Formula & Symmetry & Method & Result \\
\hline
Ga2La5Te2 & Cmce & r2SCAN+rVV10 & average QTAIM atomic volume of La 26.5 Å^3; average QTAIM atomic volume of Ga 32.1 Å^3; average QTAIM atomic volume of Te 42.2 Å^3 \\
GaRu5Y6 & Immm & r2SCAN & average QTAIM atomic volume of Y 14.7 Å^3; average QTAIM atomic volume of Ru 25.7 Å^3; average QTAIM atomic volume of Ga 23.9 Å^3 \\
Ba2RhAuGe & P4/nmm & r2SCAN & average QTAIM atomic volume of Ba 31.7 Å^3; average QTAIM atomic volume of Rh 20.7 Å^3; average QTAIM atomic volume of Au 44.5 Å^3; average QTAIM atomic volume of Ge 27.4 Å^3 \\
Nb8FeMn3O24 & P2 & r2SCAN+U & average QTAIM atomic volume of Mn 9.7 Å^3; average QTAIM atomic volume of Fe 9.5 Å^3; average QTAIM atomic volume of Nb 9.3 Å^3; average QTAIM atomic volume of O 12.9 Å^3 \\
Yb3Ge8 & P-1 & r2SCAN & average QTAIM atomic volume of Yb 16.5 Å^3; average QTAIM atomic volume of Ge 23.0 Å^3 \\
Ga4NiTm & Cmcm & r2SCAN & average QTAIM atomic volume of Tm 15.6 Å^3; average QTAIM atomic volume of Ni 14.4 Å^3; average QTAIM atomic volume of Ga 17.1 Å^3 \\
Sc4MgCaO8 & R3m & r2SCAN & average QTAIM atomic volume of Ca 10.6 Å^3; average QTAIM atomic volume of Mg 5.7 Å^3; average QTAIM atomic volume of Sc 8.8 Å^3; average QTAIM atomic volume of O 15.5 Å^3 \\
cadmium diarsenide & P21/c & r2SCAN+rVV10 & average QTAIM atomic volume of Cd 24.4 Å^3; average QTAIM atomic volume of As 28.3 Å^3 \\
PdNiCo2N & P4/mmm & r2SCAN & average QTAIM atomic volume of Co 9.8 Å^3; average QTAIM atomic volume of Ni 10.0 Å^3; average QTAIM atomic volume of Pd 16.6 Å^3; average QTAIM atomic volume of N 8.1 Å^3 \\
In5Se & C2/m & r2SCAN & average QTAIM atomic volume of In 27.4 Å^3; average QTAIM atomic volume of Se 29.0 Å^3 \\
In2RaI8 & C2/m & r2SCAN+rVV10 & average QTAIM atomic volume of Ra 35.6 Å^3; average QTAIM atomic volume of In 21.4 Å^3; average QTAIM atomic volume of I 53.1 Å^3 \\
Al3CuRh2Zr3 & P-62m & r2SCAN & average QTAIM atomic volume of Zr 14.1 Å^3; average QTAIM atomic volume of Rh 25.3 Å^3; average QTAIM atomic volume of Cu 23.8 Å^3; average QTAIM atomic volume of Al 12.0 Å^3 \\